Computed values

r2SCAN meta-GGA predicts that AuCTi2 in Cmcm, No. 63 has a calculated energy gap including spin-orbit interaction of 0.00 eV.

r2SCAN meta-GGA gives Hg4NaRb in P6/mmm, No. 191 a calculated energy gap including spin-orbit interaction of 0.00 eV.

r2SCAN meta-GGA predicts that AuLaSi3Y in Fmmm, No. 69 has a calculated energy gap including spin-orbit interaction of 0.00 eV.

r2SCAN meta-GGA gives Au2Y6Zn in Immm, No. 71 a calculated energy gap including spin-orbit interaction of 0.00 eV.